At the r²SCAN+rVV10 level, wurtzite AlN with Y on 8.33% of the cation sites ((0001) film at -3% biaxial strain, one quasi-random Al44Y4N48 cell, uniform polarization reversal through the layered hexagonal structure) shows a c-axis spontaneous polarization, half the polarization change on switching of 142.5 μC cm⁻², a mean anion shift relative to the cation sublattice of 1.282 angstrom and a mean effective charge of an anion over its switching displacement of -2.90 e.
According to LDA, wurtzite Al0.67Sc0.33N with Y on 16.7% of the cation sites ((0001) film at -3% biaxial strain, one quasi-random Al24Sc16Y8N48 cell, uniform polarization reversal through the layered hexagonal structure) has a c-axis spontaneous polarization, half the polarization change on switching of 109.0 μC cm⁻².
According to r²SCAN+rVV10, wurtzite-phase ZnS (stress-free, uniform polarization reversal through the layered hexagonal structure) has a c-axis spontaneous polarization, half the polarization change on switching of 64.2 μC cm⁻², a mean anion shift relative to the cation sublattice of 1.569 angstrom and a mean effective charge of an anion over its switching displacement of -1.98 e.
At the LDA level, Gd-substituted wurtzite GaN (33.3% cation-site substitution) ((0001) film at -3% biaxial strain, one quasi-random Ga32Gd16N48 cell, uniform polarization reversal through the layered hexagonal structure) shows a c-axis spontaneous polarization, half the polarization change on switching of 124.8 μC cm⁻².
At the LDA level, Zn-substituted wurtzite BeO (25% cation-site substitution) (stress-free, one quasi-random Be36Zn12O48 cell, uniform polarization reversal through the layered hexagonal structure) shows a c-axis spontaneous polarization, half the polarization change on switching of 114.2 μC cm⁻².